First-principles data

With DFT-r2SCAN, we obtain for the Re_Si defect in zircon (ZrSiO4) (remark: the spin is unsure) a Re site-projected magnetic moment inside the PAW augmentation sphere, defect charge +2 of 0.68 μ_B, a Re site-projected magnetic moment inside the PAW augmentation sphere, defect charge +1 of 1.43 μ_B, a Re site-projected magnetic moment inside the PAW augmentation sphere, defect charge 0 of 2.25 μ_B and a Re site-projected magnetic moment inside the PAW augmentation sphere, defect charge -3 of 1.51 μ_B.